DFT results

Q: What does HSE06 give for the (11-20) surface plane of PtAu3 [#187] (8.4 Å film) (remark: doubtful: it includes the strain energy of another functional's geometry)?
A: The surface energy per unit area is 1.21 J m-2.

Q: What does MACE-MPA-0 (machine-learned potential) give for the (001) surface plane of Cs2AgCl [#63] (19.5 Å film)?
A: The surface energy per unit area is 0.15 J m-2.